Co2NiAl3 [C2/m, monoclinic], under biaxial strain of -3% in the (001) plane | r²SCAN+rVV10 | mean atomic volume: 11 Å^3/atom
TiIrCu [Cmcm, orthorhombic], P = 5 GPa | PET-OMAD-S (machine-learned potential) | mean atomic volume: 13 Å^3/atom
CaPdF5 [C2/c, monoclinic] | vdW-DF2 | mean atomic volume: 16 Å^3/atom
Be4IrIn [F-43m, cubic] | DFT (PBEsol) | mean atomic volume: 11 Å^3/atom
La2MnO4 [I4/mmm, tetragonal] | DFT (PBEsol) (remark: not the ground state) | mean atomic volume: 14 Å^3/atom
AlScCu2O2Te2 [P4mm, tetragonal] | DFT (PBEsol) | mean atomic volume: 16 Å^3/atom
NaBaHgSb [F-43m, cubic] | r2SCAN meta-GGA | mean atomic volume: 33 Å^3/atom
AlB2P2As [I-4m2, tetragonal] | DFT (PBEsol) | mean atomic volume: 15 Å^3/atom